[r2SCAN meta-GGA] tetragonal Y2VAsO8 [No. 119], neutral yttrium vacancy defect (Va_{Y}) (site 1 of 2), 36-atom simulation cell: avg. 1NN radial relaxation around the defect (+ outward, − inward) = 0.122 Å, largest host-atom relaxation distance = 0.147 Å
[MACE-MPA-0 (machine-learned potential)] Fe3Co4 [I4/mmm]: bulk modulus = 206 GPa
[optB88-vdW] hexagonal Zr3Nb2Ge3 [No. 193], neutral zirconium-on-niobium antisite (Zr_{Nb}), vs. pure elements, 32 atoms/cell (remark: doubtful: it includes the strain energy of another functional's geometry): ΔEf = -0.36 eV
[r2SCAN+SOC] hexagonal HfPdGe [No. 186], tin substitutional on germanium (Sn_{Ge}), 1/12 substitution: mean density of states in a window of roughly ±0.4 eV centred on EF = 0.238 states/eV per atom